## ordered Hf0.5Zr0.5O2 [I41/a]
SevenNet-0 (machine-learned potential) results
relative energy E_rel (reference: Pban structure): 0.470 meV atom⁻¹